Relaxed structures from a DFT study of GaAlAs2 (P-4m2) with Si on 6.25% of the Ga sites (6.8×10²⁰ cm⁻³); ordered alloy, periodic array of neutral dopants, at the undoped r2SCAN lattice

They can include metastable forms, forms that only their symmetry keeps from distorting, and reference structures, such as a clean host or a free molecule. Many lattices were held, and may come from another functional.

A doped cell (16 Al, 32 As, 15 Ga and 1 Si atoms), relaxed in r2SCAN on the undoped crystal's lattice:
64
Lattice="8.0284 8.0284 0 -8.0284 8.0284 0 0 8.0284 11.3381" pbc="T T T"
Ga -4.009 8.027 0.027
Ga 0 8.025 0
Ga 4.011 8.026 0.027
Ga -4.014 12.041 0
Ga 4.015 12.04 0.002
Si 0.001 16.054 0.002
As 0.001 1.959 1.392
As -4.008 6.014 1.429
As 0 6.005 1.424
As 4.01 6.014 1.428
As -4.008 10.039 1.429
As 0.001 10.044 1.425
As 4.011 10.038 1.429
As 0.001 14.088 1.39
Al -2 6.012 2.838
Al 2.002 6.011 2.838
Al -6.007 10.014 2.837
Al -2 10.038 2.839
Al 2.002 10.038 2.838
Al 6.01 10.013 2.837
Al -2.019 14.065 2.835
Al 2.021 14.065 2.835
As -2.004 8.024 4.24
As 2.005 8.024 4.239
As -6.028 12.026 4.238
As 6.029 12.026 4.237
As -2 12.052 4.236
As 2.002 12.052 4.237
As -2.01 16.053 4.258
As 2.01 16.053 4.257
Ga -4.002 8.025 5.672
Ga 0.001 8.025 5.662
Ga 4.002 8.026 5.672
Ga -4.014 12.041 5.671
Ga 4.016 12.04 5.671
Ga 0.001 12.054 5.665
Ga 0.001 16.054 5.678
Ga 0 20.057 5.667
As 0.001 6.016 7.083
As -4.001 10.025 7.102
As 0.001 10.037 7.08
As 4.002 10.025 7.103
As 0.001 14.049 7.101
As -4.027 14.056 7.104
As 4.029 14.055 7.104
As 0 18.06 7.099
Al -1.987 10.046 8.502
Al 1.988 10.046 8.503
Al -6.039 14.035 8.506
Al 6.041 14.035 8.505
Al -2.013 14.052 8.502
Al 2.014 14.052 8.502
Al -2.013 18.055 8.502
Al 2.014 18.055 8.501
As -2.012 12.043 9.912
As 2.012 12.043 9.911
As -2.02 16.053 9.916
As 2.021 16.053 9.916
As 6.066 16.056 9.949
As -2.012 20.063 9.911
As 2.013 20.063 9.912
As -6.065 16.056 9.95
Ga 0 12.043 11.314
Ga 0.001 20.061 11.313
